Formula; Symmetry; Method; Result
Cs(NH3)2NH2; C2221; r2SCAN + SOC; "valence-band spin splitting 0.00 meV; conduction-band spin splitting 0.00 meV"
SnRbBr2F; P2_1/m, No. 11; r2SCAN + SOC; "valence-band spin splitting 0.00 meV; valence-band spin-splitting coefficient α 0.00 eV Å; conduction-band spin splitting 0.00 meV; conduction-band spin-splitting constant α 0.00 eV Å"
BaZnO2; Pna21; r2SCAN + SOC; "valence-band spin splitting 19 meV; conduction-band spin splitting 0.00 meV"
half-Heusler NiTiSi; -; r2SCAN + SOC; "valence-band spin splitting 0.00 meV; conduction-band spin splitting 0.00 meV"
BiAg5S4; Pmmn, No. 59; r2SCAN + SOC; "valence-band spin splitting 0.00 meV; valence-band spin-splitting coefficient α 0.00 eV Å; conduction-band spin splitting 0.00 meV; conduction-band spin-splitting constant α 0.00 eV Å"
Ta2BaNa2O7; I4/mmm, No. 139; r2SCAN + SOC; "valence-band spin splitting 0.00 meV; valence-band spin-splitting coefficient α 0.00 eV Å; conduction-band spin splitting 0.00 meV; conduction-band spin-splitting constant α 0.00 eV Å"
ordered Cs0.5K0.5SH; Pm, No. 6; r2SCAN + SOC; "valence-band spin splitting 0.00 meV; valence-band spin-splitting coefficient α 0.12 eV Å; conduction-band spin splitting 0.00 meV"
PtCs2Br4; P4/mmm, No. 123; r2SCAN + SOC; "valence-band spin splitting 0.00 meV; valence-band spin-splitting coefficient α 0.00 eV Å; conduction-band spin splitting 0.00 meV; conduction-band spin-splitting constant α 0.00 eV Å"
gallium(III) fluoride; Cmcm, No. 63; r2SCAN + SOC; "valence-band spin splitting 0.00 meV; valence-band spin-splitting coefficient α 0.00 eV Å; conduction-band spin splitting 0.00 meV; conduction-band spin-splitting constant α 0.00 eV Å"
SrSiN2; Cmce; r2SCAN + SOC; "valence-band spin splitting 0.00 meV; valence-band spin-splitting coefficient α 0.00 eV Å; conduction-band spin splitting 0.00 meV; conduction-band spin-splitting constant α 0.00 eV Å"
CaSnP2O8; P-3, No. 147; r2SCAN + SOC; "valence-band spin splitting 0.00 meV; valence-band spin-splitting coefficient α 0.00 eV Å; conduction-band spin splitting 0.00 meV; conduction-band spin-splitting constant α 0.00 eV Å"
potassium lutetium double phosphate; P2_1/m, No. 11; r2SCAN + SOC; "valence-band spin splitting 0.00 meV; valence-band spin-splitting coefficient α 0.00 eV Å; conduction-band spin splitting 0.00 meV; conduction-band spin-splitting constant α 0.00 eV Å"